We ran DD-RSH-CAM on MgIn2SnS4 in I-42m and found that its calculated bandgap energy is 0.79 eV.

When SrRuGe3 in I4mm is calculated with rev-vdW-DF2, the calculated bandgap energy is 0.00 eV.

When zinc-blende AlP in #216 is calculated with HSE06, the calculated bandgap energy is 2.29 eV. When it is measured, the band gap is 2.5 eV (300 K).

We ran HSEsol on CaNiAu in Imma and found that its calculated bandgap energy is 0.00 eV.